First-principles data

Formula	Space group	System	Method	Remark	Result
tetragonal Al4CuRu3	P4/mmm	neutral ruthenium vacancy (V_Ru) (site 1 of 3), 32-atom cell, from the pure elements	MACE-MPA-0 (machine-learned potential)	-	E_f 1.3 eV
tetragonal HgPd5P	P4/mmm	zinc at the mercury position (Zn_Hg), 1 in 4	vdW-DF3-opt1	-	average DOS within approximately ±0.4 eV of the Fermi level 0.431 states/eV per atom
monoclinic Zn2NiScY2	P2/m	-	HSE	-	mean atomic volume 20 Å³/atom
Nb2Mn2Ru2AlGa	P-4m2	-	r²SCAN	-	average DOS within approximately ±0.4 eV of the Fermi level 0.638 states/eV per atom; spin polarisation of the electronic states near the Fermi level -90.22 %; maximum local spin moment 1.262 Bohr magnetons
orthorhombic cesium chromium triiodide	Pbcn	chlorine at the iodine position (Cl_I) (site 1 of 2), 1 in 24	r²SCAN	doubtful: it includes the strain energy of another functional's geometry	substitution energy E_sub -0.8 eV
tetragonal AlInSc2N4	P4/mmm	-	HSE	-	lattice parameter along the a axis 3.147 Å; lattice parameter c 8.879 Å; density 5.433 g/cm3; mean nearest-neighbor separation 2.101 Å; minimum distance between any two atoms 2.025 Å
tetragonal InTi2	I4/mmm	-	PBEsol+DMFT	-	calculated band gap Eg 0.0 eV
rhombohedral InAg2AuCa4	R-3m	-	r²SCAN	-	lattice parameter along the a axis 5.239 Å; lattice parameter c 25.57 Å
orthorhombic ZnTi4N2	Cmcm	neutral titanium vacancy (V_Ti) (14-fold site), 42-atom cell, from the pure elements	HSE	doubtful: it includes the strain energy of another functional's geometry	E_f 3.5 eV
Na5HCl4	R-3m	(11-20) surface, 5.8 Å film	PBEsol+D3	-	VBM depth below vacuum 4.4 eV
cubic CuCo4Ta	F-43m	lithium at the copper position (Li_Cu), 1 in 4	SevenNet-0 (machine-learned potential)	-	substitution energy E_sub -0.3 eV
tetragonal CaRb2Cl2I2	I4/mmm	neutral chlorine vacancy (V_Cl), 35-atom cell	DFT-LDA	-	net spin magnetic moment per cell 1 Bohr magnetons; maximum local spin moment 0.356 Bohr magnetons
RbKAgP	P21/m	-	CAM-B3LYP	-	calculated band gap Eg 4.3 eV
(11-20) trigonal Au2Ca2PSb surface	P3m1	8.9 Å film	HSE12s	doubtful: this k-mesh is coarse for a metal	electron affinity (EA) 3.0 eV
triclinic Cu5Si2S7	P1	silver at the copper position (Ag_Cu) (site 3 of 3), 1 in 10	HSE	-	average DOS within approximately ±0.4 eV of the Fermi level 0.335 states/eV per atom
cubic CoNb3	Pm-3n	neutral cobalt vacancy (V_Co), 32-atom cell, Nb-rich	r2SCAN+SOC	-	E_f 3.3 eV
GaAl3As2Sb2	P-4m2	Si substituting for Ga, 1 in 4	r2SCAN-L	-	calculated widest band gap in the vicinity of the Fermi level 0.928 eV; calculated HOMO-LUMO energy gap ΔEHL 0.000 eV
orthorhombic ZnCaO2	Pnma	-	HSE	-	lattice parameter along the a axis 5.604 Å; b 3.189 Å; lattice parameter c 10.74 Å; density 4.757 g/cm3; mean nearest-neighbor separation 2.068 Å; minimum distance between any two atoms 1.949 Å
tetragonal CuCo2Si2	P4/mbm	-	HISS	-	average DOS within approximately ±0.4 eV of the Fermi level 0.185 states/eV per atom
CrCo2Ga	Fm-3m	Mn substituting for Cr, 1 in 8	GGA-PBEsol	-	substitution energy E_sub -0.5 eV
Mg2IrAl3	P63/mmc	-	OFR2	-	average DOS within approximately ±0.4 eV of the Fermi level 0.392 states/eV per atom
tetragonal BaNa2SiSe4	I-42m	neutral antisite selenium on the silicon sublattice (Se_Si), 32-atom cell	r²SCAN	-	average nearest-neighbor outward relaxation at the defect site 0.239 Å; maximum change in position of a host atom 0.240 Å
(100) tetragonal AcLi2BS4 surface	I-42m	12.6 Å film	MS0	doubtful: it includes the strain energy of another functional's geometry	γ_surf 0.7 J/m^2
monoclinic ZnRb2AsH	P21/m	neutral rubidium vacancy (V_Rb) (17-fold site), 30-atom cell	r²SCAN	-	net spin magnetic moment per cell 1 Bohr magnetons; maximum local spin moment 0.116 Bohr magnetons
Pd4AuIn	C2/m	(100) surface, 4.2 Å film	HSE	-	WF 4.2 eV
(010) orthorhombic yttrium sulfide surface	Pnma	7.7 Å film	HSE	-	electron affinity (EA) 3.5 eV
Ir2Ni	Immm	(100) surface, 12.1 Å film	HSE	doubtful: it includes the strain energy of another functional's geometry	γ_surf 3.0 J/m^2
rhombohedral ZnNiY2O6	R-3	cadmium at the zinc position (Cd_Zn), 1 in 4	HSE	-	calculated widest band gap in the vicinity of the Fermi level 2.431 eV; calculated HOMO-LUMO energy gap ΔEHL 2.431 eV
TiCoNiGa	F-43m	-	MACE-MPA-0 (machine-learned potential)	-	compression modulus 178 GPa
monoclinic Ga2Sr3As4	C2/c	lanthanum at the strontium position (La_Sr) (6-fold site), 1 in 12	r²SCAN	-	substitution energy E_sub 0.4 eV
(11-20) hexagonal PdBaP surface	P-6m2	8.3 Å film	GGA-PBEsol	-	γ_surf 0.9 J/m^2
CdHg2S3	Imm2	(010) surface, 12.4 Å film	r²SCAN	-	γ_surf 0.3 J/m^2